First-principles data

crystal & symmetry & case & method & remark & result \\
\hline
Sr-Cu-Bi compound SrCuBi & P63/mmc, no. 194 & Pd_Cu defect, 1/8 substitution & HSE06 & - & calculated energy separation between the highest filled and lowest empty states 0.000 eV \\
In3Ga3As4Sb2 & Pm & neutral As vacancy (site 3 of 4), 24-atom cell & HSE06 & - & calculated energy separation between the highest filled and lowest empty states 0.000 eV \\
In4Ga2As5Sb & P2 & Al substituting for In, 1 in 8 & PBEsol & - & calculated energy separation between the highest filled and lowest empty states 0.000 eV \\
Ba-Sn compound Ba3Sn5 & Cmcm, no. 63 & - & AM05 & - & calculated energy separation between the highest filled and lowest empty states 0.000 eV \\
Ga4N2PAs & Pmm2, no. 25 & O_N defect, with 25% oxygen & HSE06 & - & calculated energy separation between the highest filled and lowest empty states 0.000 eV \\
stannite Cu2CdSnSe4 & I-42m & Sc substituting for Cu, 1 in 10 & HSE06 & - & calculated energy separation between the highest filled and lowest empty states 0.000 eV \\
Pb2CdSnTe4 (lead cadmium tin telluride) & P2/m, no. 10 & As_Te defect (next to 1 Cd, 3 Pb and 2 Sn), with 6.25% arsenic & HSE06 & - & calculated energy separation between the highest filled and lowest empty states 0.000 eV \\
ordered GaAs0.4Sb0.6 & Cm, no. 8 & neutral V_Ga defect (site 3 of 5), periodic cell with 30 atoms & vdW-DF3-opt1 & - & calculated energy separation between the highest filled and lowest empty states 0.000 eV \\
YScN2 (yttrium scandium nitride) & C2, no. 5 & - & PBEsol & - & calculated energy separation between the highest filled and lowest empty states 0.000 eV \\
HCuTlSeO5 & P21/m, no. 11 & Pb_Tl defect, 1/4 substitution & HSE06 & not the ground state & calculated energy separation between the highest filled and lowest empty states 0.338 eV; total magnetic moment per cell 3 μ_B; largest atomic spin magnetic moment 0.781 μ_B \\
ordered InP0.125As0.75Sb0.125 & Cm, no. 8 & - & LDA & - & calculated energy separation between the highest filled and lowest empty states 0.000 eV \\
Hf2TiPd4As4 (hafnium titanium palladium arsenide) & P1, no. 1 & Lu_Hf defect (15-fold site), 1/6 substitution & optB88-vdW & - & calculated energy separation between the highest filled and lowest empty states 0.000 eV \\
Hf3TiO8 & Pm & N substituting for O (site 4 of 8), 1 in 32 & PBEsol & - & calculated energy separation between the highest filled and lowest empty states 0.464 eV \\
ordered WSSe0.5Te0.5 & P3m1, no. 156 & neutral V_S defect (site 1 of 4), periodic cell with 36 atoms & HSE06 & - & calculated energy separation between the highest filled and lowest empty states 0.052 eV \\
In2ZrSe3 & P21/m & Sb substituting for Se (3-fold site), 1 in 12 & HSE06 & - & calculated energy separation between the highest filled and lowest empty states 0.000 eV \\
FrMnO6At & P312, no. 149 & - & HSE06 & not the ground state & calculated energy separation between the highest filled and lowest empty states 1.973 eV; largest atomic spin magnetic moment 2.900 μ_B \\
Ga4Al3AsSb6 & P1, no. 1 & - & HSE12s & - & calculated energy separation between the highest filled and lowest empty states 0.051 eV \\
Sc2Te3 (scandium telluride) & P-1, no. 2 & - & vdW-DF3-opt1 & - & calculated energy separation between the highest filled and lowest empty states 0.000 eV \\
ordered InP0.375As0.25Sb0.375 & Cm, no. 8 & neutral V_In defect (site 3 of 8), periodic cell with 48 atoms & r2SCANh & - & calculated energy separation between the highest filled and lowest empty states 0.000 eV; largest atomic spin magnetic moment 0.121 μ_B \\
PbSnSeTe & Pmm2, no. 25 & neutral V_Se defect (next to 4 Pb and 2 Sn), periodic cell with 32 atoms & HSE06 & - & calculated energy separation between the highest filled and lowest empty states 0.037 eV \\
orthorhombic LaInO3 & Pnma & P substituting for O (4-fold site), 1 in 24 & PBEsol & - & calculated energy separation between the highest filled and lowest empty states 0.510 eV \\
Y-Cu-In compound YCu4In & F-43m, no. 216 & Pb_In defect, 1/8 substitution & PBEsol & - & calculated energy separation between the highest filled and lowest empty states 0.000 eV \\
trirutile-type MgTa2O6 & - & Ru_Ta defect, 1/8 substitution & LDA & - & calculated energy separation between the highest filled and lowest empty states 0.349 eV \\
spinel Ni2GeO4 & - & Sn_Ni defect, with 25% tin & PBEsol & doubtful: the moment doesn't fit the electron count, so bands are partly filled on this k-mesh & calculated energy separation between the highest filled and lowest empty states 0.000 eV \\